DFT results

ωB97M-V/SMD//B3LYP-D4 gives the aqueous cleavage of the Sc-O bond of Sc(OH)F(H2O)-OSc(OH)2(H2O) (a cluster model of Sc2O3) by H2O2 (keeping its O-O bond) (3 further explicit waters, etchant at 1 mol/L, a path on which the metal first binds the new group) (remark: this method missed its lab check; includes the metal's uptake of water; the metal may hold too few waters; forms with a further bridge, which can be much lower, were left out) a ΔGRC relative to isolated reactants (T = 25 °C) of -76.3 kJ mol⁻¹, a Gibbs free energy change at 25 °C from the separated reactants to transition state 1 (Sc-O bond-forming step) of -55.7 kJ mol⁻¹, a Gibbs energy change at 25 °C from the separated reactants to the first intermediate (bond uncleaved, metal bearing a new group other than water) of -86.7 kJ mol⁻¹, a G(INT2) − G(separated reactants) at 25 °C (bond intact, new non-aqua ligand on the metal) of -89.7 kJ mol⁻¹, a Gibbs free energy change from the isolated reactants to transition state 3 (scandium–oxygen bond scission) at 25 °C of -46.1 kJ mol⁻¹ and a Gibbs free energy of the product complex relative to the separated reactants at 25 °C of -70.2 kJ mol⁻¹.
PBEsol predicts that Zn at an interstitial site in B3 AlAs (lowest-energy structure on the migration pathway) (remark: not checked against measurements) has a trace of the relaxation volume tensor for q = +2, EF at the VBM of 12.7 Å^3 and a relaxation volume (charge state +2, electron reservoir at the CBM) of 5.2 Å^3.
r2SCAN gives an H atom (neighbours Ga at 1.61 Å (which has 5 O); nearest O at 2.61 and 2.73 Å) at an O vacancy holding one H (charge 0; as H on metal; the missing O was bonded to 3 Ga; nearest metals Ga at 2.1 Å, Ga at 2.3 Å, Ga at 2.5 Å, Ga at 3.2 Å and In at 3.4 Å) in In-Ga-O in the amorphous phase (In:Ga at. ratio 1:5) (remark: not checked against measurements; a learned potential made the glass; this form is never the stable one in HSE06) a one-third of the trace of the ¹H hyperfine tensor of 3.9 MHz, a principal ¹H hyperfine coupling constant of least magnitude of 2.9 MHz, an intermediate-magnitude principal value of the ¹H hyperfine tensor of 3.0 MHz and a principal value of A(¹H) with the largest magnitude of 5.7 MHz.
r2SCAN predicts that Ce-doped rutile GeO2 (P42/mnm) with 2.08% of the Ge sites substituted (7.5×10²⁰ cm⁻³) (neutral dopant superlattice, lattice fixed at the undoped r2SCAN value, D2h site, without SOC) (remark: not checked against measurements; another form is close in energy, and other methods may prefer it) has a number of free charge carriers in the host bands per impurity atom of 0.00.
harmonic transition-state theory on rev-vdW-DF2 predicts that the reaction CoCp(CO)2* → Co(cyclo[CCHCHCHCH])(CO)2* + H* on Co/Si-terminated CoSi(100) precovered with 1.9 (Cp) per nm² (simulation cell of 1.56 nm² in the surface plane) (remark: this method missed its lab check on clean surfaces' barriers; an adsorbed state may be short-lived; may be too fast, as any rise to the separated fragments isn't counted) has a log10 kf(200 °C) in s⁻¹ of 11.2, a log10 kf(300 °C) in s⁻¹ of 11.6 and a log10 kf(400 °C) in s⁻¹ of 11.9.
ωB97X-D3(BJ) gives the Pt(CH3)2(CO)···N2H4 precursor complex on the gas-phase oxidative-addition pathway to Pt(CH3)2(NH2)2(CO) (in the singlet electronic state) a relative entropy at 298 K and 1 bar (vs. separated reactants) of -165.5 J/(mol K) and a net Hirshfeld charge on the first reactant moiety of -0.22 e.
r2SCAN + one-dimensional multiphonon theory with HSE06 coupling gives N on As's site next to interstitial H in zinc-blende GaAs (F-43m) (net spin 0 μB at charge +1 and 1 μB at charge 0) (remark: such values missed their lab check badly, and real capture can be far faster) a direct MPE electron capture cross section at room temperature (initial charge +1) of 1.8e-13 cm².
rev-vdW-DF2//r2SCAN+rVV10 gives the reaction O-H* + Sn(iPr)(NMe2)3 → O-Sn(iPr)(NMe2)2* + HNMe2 (first ligand exchange) on rutile SnO2(110), hydroxylated with 4.7 terminal OH/nm² and 4.7 bridging OH/nm² (1.29 nm² slab cell) (remark: not checked against measurements; other bonds change too; sensitive to the slab's thickness) a reaction energy ΔE, separated reactants → separated products of -1.00 eV, a reaction energy to the adsorbed product state, referenced to the separated reactants, before desorption of -1.49 eV and a desorption energy of the gas-phase product of 0.49 eV.